Simulation summary

According to DFT-HSE06, Ca4Zn2As2Te3 (P-3m1) has an energy of formation of -1.33 eV/atom.
At the DFT-r2SCAN level, KB5C (P4mm) shows a shear modulus of 133 GPa and a Young's modulus of 310 GPa.
According to r2SCAN+rVV10, LiCd2Zn2AlS6 (P1) has a computed band gap of 2.68 eV.
According to DFT-r2SCAN, IrSi (P21/c) has a computed band gap of 0.00 eV.
At the DFT-r2SCAN level, GaHf7Ge15AsO48 (P1) shows a density of 5.47 g/cm³, an energy above competing phases of 99 meV/atom and a cohesive energy of 5.67 eV/atom.
In experiments on MgAl4O7 (spinel, Fd-3m), the density is 3.63 g/cm³ (synthetic, alumina-rich). At the HSEsol level, MgAl4O7 (C2/c) shows a computed least direct gap of 6.15 eV, a density of 3.05 g/cm³ and an energy above competing phases of 81 meV/atom.
According to DFT-HSE06, Mg3Ga2P4 (R-3m) has a computed least direct gap of 0.93 eV and a computed band gap with spin-orbit coupling of 0.34 eV.
According to r2SCAN+U+rVV10, Cu2InO4 (I41/a) has a net moment of 0.00 μB/atom.
At the DFT-r2SCAN level, the Nb12InSnSi4C6(11-21) surface (P-6) shows a surface energy of 2.04 J/m2.
According to r2SCAN+rVV10, Bi3OTe3 (P63/m) has a density of 7.51 g/cm³, an energy above competing phases of 133 meV/atom, a cohesive energy of 2.96 eV/atom and a states at Fermi level of 0.17 per eV per atom.
According to r2SCAN+rVV10, the PrIrTe(331) surface (F-43m) has a surface energy of 1.14 J/m2.
According to DFT-HSE06, CaGeN2 (R-3m) has a computed least direct gap of 3.21 eV, a computed band gap with spin-orbit coupling of 3.21 eV, a density of 5.26 g/cm³ and an energy above competing phases of 330 meV/atom.
Experimentally, SiC (cubic, F-43m) has a bulk modulus of 225 GPa. At the r2SCAN+rVV10 level, 10H-SiC (P3m1) shows a bulk modulus of 230 GPa.
At the DFT-r2SCAN level, CuAl3PN5 (P-421m) shows an electronic permittivity by r2SCAN of 4.94.
According to RPBE, the YCu6Au6(001) surface (Immm) has an adsorption energy of O by RPBE of 0.68 eV, an adsorption energy of CO by RPBE of -0.47 eV and an adsorption energy of O less that of CO by RPBE of 1.15 eV.
At the DFT-r2SCAN level, the CoRuPd(0001) surface (R-3m) (remark: on (0001), next to Pd) shows a barrier to splitting gaseous H2O in r2SCAN of 0.94 eV, a barrier to splitting adsorbed H2O in r2SCAN of 1.47 eV, a transition-state energy for splitting H2O in r2SCAN of 0.94 eV and an energy of H2O's fragments side by side in r2SCAN of 0.43 eV.